Within rev-vdW-DF2//r²SCAN+rVV10, the reaction O-H* + AlCl3 → O-AlCl2* + HCl on SiOCH, modeled as methylated amorphous SiO2 with 2.8 Si-CH3 and 1.4 OH per nm² (1.45 nm² of surface per supercell) (remark: r2SCAN+rVV10 missed its lab check on barriers; a lower path may exist; one patch of a glass that a learned potential made; the slab may have a lower form) is found to have a reaction barrier from the adsorbed state of 0.67 eV and a TS energy relative to separated reactants of -0.57 eV. The etch step (*Ge)(*Si)SiCl2 + Cl(g) → (*Si)SiCl3 + *Ge• (Cl• breaking the Si-Ge back bond, from the Si side; once the site has reacted with 1 Cl2; Ge in place of one of the site's Si neighbours) on Si(100)-(2×1), with one Cl on each dimer atom (1.18 nm² cell) was studied in r²SCAN+rVV10 (remark: this method missed its lab check on barriers; includes the strain of a crowded layer; semilocal DFT tends to lower or remove radicals' barriers), where its energy barrier from the adsorbed state equals 0.08 eV and its transition-state energy relative to the final state, E_TS − E_FS equals 2.30 eV.